bare Ge(100), with buckled dimers (p(2×2)), surface Ge atom (bonded to 3 Ge, and to Hf of the adsorbate; 0.4 Å below the adsorbate-free surface's top heavy atom) beside the adsorbed product of the step Hf(NMe2)3* → Hf(NMe2)2* + NMe2* (earlier: Hf(NMe2)4 dissociates at its bond to NMe2), coverage 0.78 per nm² | PBEsol ΔSCF on r2SCAN+rVV10 geometries (remark: its lab check passed, but had no case like this; a 3p hole stands in for the 3d one; the product may have lower forms) | E_B(Ge 3d5/2) (adsorbate-free surface E_vac = 0, calibrated to one experimental line): 33.58 eV | Ge 3d5/2 core-level shift with respect to the substrate line: -0.25 eV
clean p(2×2)-reconstructed Si0.5Ge0.5(100) surface with asymmetric dimers, surface Ge atom (bonded to 2 Si and Ge, and to Ru of the adsorbate; 0.7 Å below the adsorbate-free surface's top heavy atom) beside intact adsorbed Ru(EtCp)2, coverage = 0.82/nm2 | PBEsol ΔSCF on r2SCAN+rVV10 geometries (remark: its lab check passed, but had no case like this; one random arrangement of the alloy; partly dissociated, with a bond stretched by over 18%; a 3p hole stands in for the 3d one) | E_B(Ge 3d5/2) (adsorbate-free surface E_vac = 0, calibrated to one experimental line): 33.89 eV | Ge 3d5/2 core-level shift with respect to the substrate line: -0.03 eV
clean Co(0001) surface, Ge atom (bonded to 4 Co of the surface) of reacted GeCl4 (split into Ge (on Co) and 4 × Cl (on Co)), coverage = 1.19/nm2 | RPBE ΔSCF on r2SCAN+rVV10 geometries (remark: its lab check passed, but had no case like this; a 3p hole stands in for the 3d one; other products may be lower) | Ge 3d5/2 binding energy (referenced to the Fermi level, calibrated to one measured line): 28.65 eV
(2×2)-O/Ru(0001) (0.25 ML, hcp hollow), Ge atom (bonded to 4 Cl) of intact adsorbed GeCl4, coverage = 0.99/nm2 | r2SCAN ΔSCF on r2SCAN+rVV10 geometries (remark: its lab check passed, but had no case like this; a 3p hole stands in for the 3d one; at best metastable, as a reacted form is lower) | Ge 3d5/2 binding energy (referenced to the Fermi level, calibrated to one measured line): 31.40 eV